Calculated properties

When an unsupported (100) nanosheet comprising 6 cationic layers of orthorhombic Pca21-HfO2 (polarization along c, 1×2 supercell of 51 Å², unpassivated, 1 Ba on Hf sites plus 1 V_O, dopants in the central layers) is calculated with PBEsol on r2SCAN+rVV10 geometries (remark: not checked against measurements), the Ba solution energy with rock-salt BaO as the Ba source and monoclinic HfO2 as the sink is 1.482 eV per Ba and the magnitude of the doping-induced change in the vacuum-level step is 0.86 eV.